Calculations on Zn-doped SiGe (F-43m, 3.7×10²⁰ cm⁻³, 1.56% of Ge sites substituted) (periodically doped ordered alloy, neutral impurities, r2SCAN cell parameters from before doping, excluding SOC) with DFT (r2SCAN) (remark: not checked against measurements) yield an unfolded spectral weight at the Fermi wave vector k_F of 53 %, a contribution of zinc orbitals to the band on the Fermi surface (FS) of 8.5 % and a wavefunction weight of the undoped band on the replaced atom at k_F of 0.9 %. With HSE06 on r2SCAN geometries, we obtain for beryllium-doped silicon (Fd-3m) with a substitutional dopant concentration of 3.9×10²⁰ cm⁻³ (0.781 at.%) (non-SOC calculation, ordered array of neutral impurities, host at its undoped r2SCAN lattice constants) (remark: not checked against measurements) an unfolded spectral weight at the Fermi wave vector k_F of 60 %, a contribution of beryllium orbitals to the band on the Fermi surface (FS) of 7.0 % and a wavefunction weight of the undoped band on the replaced atom at k_F of 0.8 %. Calculations on Sb-doped CdTe (F-43m, 9.0×10²⁰ cm⁻³, 6.25% of Te sites substituted) (neutral dopants in a periodic supercell, lattice constants fixed at the undoped r2SCAN+rVV10 values, without SOC) with LAK on r2SCAN geometries (remark: not checked against measurements) yield an unfolded spectral weight at the Fermi wave vector k_F of 61 %, a contribution of antimony orbitals to the band on the Fermi surface (FS) of 23 % and a wavefunction weight of the undoped band on the replaced atom at k_F of 5.2 %.